Crystal & Space group & Method & Fully spin-polarised energy range at the top of the valence band [eV] & Opposite-spin conduction band edge above the CBM [eV] \\
\hline
RbCeSiS4 & P21, No. 4 & r2SCAN+rVV10 & 1.54 & 0.75 \\
CsRu(NH3)6(ClO4)2Cl2 & R-3, No. 148 & r2SCAN+rVV10 & 0.45 & 2.95 \\
RbTl2UCl6 & R3, No. 146 & r2SCAN+U & 2.56 & 0.04 \\
Cs2NaVCl6 & Fm-3m, No. 225 & r2SCAN+U+rVV10 & 0.79 & 1.18 \\
Cs2PaBr2Cl4 & C2/m & r2SCAN+rVV10 & 2.75 & 0.43 \\
Eu2MnSi2O7 & P-421m, No. 113 & r2SCAN+U & 2.93 & 0.06 \\
Tl3TiBr6 & P21/c & r2SCAN+U+rVV10 & 0.59 & 0.62 \\
Mg2MnO4 & P4122, No. 91 & r2SCAN+U & 0.26 & 0.80 \\
Np3CmO8 & P-1 & r2SCAN+U & 1.73 & 1.11 \\
FeGe2O4 & P4122, No. 91 & r2SCAN+U & 0.11 & 0.22 \\
Cs2Co(SO4)2·6H2O & P21/c & r2SCAN+U & 0.35 & 1.04 \\
GaPuO3 & Pnma, No. 62 & r2SCAN+U & 2.71 & 0.53 \\
orthorhombic TmMnO3 & - & r2SCAN+U & 1.75 & 1.90 \\
Rb2Pu2HfSe6 & C2/m & r2SCAN+rVV10 & 1.26 & 0.64 \\
RbZn2NpCl8 & R-3, No. 148 & r2SCAN+U & 0.99 & 0.81 \\
AgNiScF6 & P-31c, No. 163 & r2SCAN+U & 0.02 & 0.06 \\